First-principles data

LDA predicts that Si4 W1 Zr1 (F222, orthorhombic) has a density ρ of 7.376 g/cc, an average nearest-neighbor distance of 2.538 Å, a unit cell dimension a of 4.791 Å, a lattice parameter b of 8.448 Å, a c-axis lattice parameter of 8.619 Å and a ⟨dNN⟩ (Zr site, 14-fold coordination) of 2.867 Å.
GGA-PBEsol gives Fe1 Ni6 Pt1 (Fm-3m, cubic) (biaxially strained by -0.75% in the (001) plane) a density ρ of 11.27 g/cc, an average nearest-neighbor distance of 2.491 Å, a shortest Ni–X distance (X in the first shell) of 2.491 Å, a longest center-to-vertex distance in the Ni coordination polyhedron of 2.512 Å and a strain perpendicular to the (001) plane of 0.869 %.
GGA-PBEsol gives Pd4GeV (P-6m2) a density ρ of 10.51 g/cc, an average nearest-neighbor distance of 2.542 Å, a unit cell dimension a of 4.314 Å, a c-axis lattice parameter of 5.383 Å and a ⟨dNN⟩ (V site, 3-fold coordination) of 2.491 Å.
r²SCAN predicts that Al9 Ni1 (P-6m2, hexagonal) has a density ρ of 3.299 g/cc, an average nearest-neighbor distance of 2.696 Å, a unit cell dimension a of 2.803 Å, a c-axis lattice parameter of 22.31 Å and a ⟨dNN⟩ (Al site, 12-fold coordination) of 2.798 Å.